DFT results

1. antiperovskite tetracobalt nitride: mBEEF volume 10.2 Å³/atom
2. Ir$_3$Pd$_3$Ge$_2$Si (#38): DFT-r2SCAN volume 14.7 Å³/atom
3. Na$_2$MgSiSe$_4$ (#121): MACE-MPA-0 (machine-learned potential) volume 24.1 Å³/atom
4. SrMg$_4$O$_5$ (#12): MACE-MPA-0 (machine-learned potential) shear modulus (Hill average) 66.85 GPa, Young's modulus (Hill average) 159.7 GPa, highest zone-centre vibration of the computed cell 584.6 cm⁻¹, Poisson's ratio (Hill average) 0.194, longitudinal speed of sound in a polycrystal 6.813 km/s, transverse speed of sound in a polycrystal 4.196 km/s